Calculated properties

crystal  symmetry  system  theory  E_ads(H) from the RPA [eV]
Ca3Pd4Ge4  Immm  (001) surface  RPA, on RPBE's structures  -0.58
Ruddlesden–Popper Ba3Sn2O7(001) surface  -  sites: 1  the study of adsorption in the RPA (on RPBE's orbitals and r2SCAN's structures)  0.98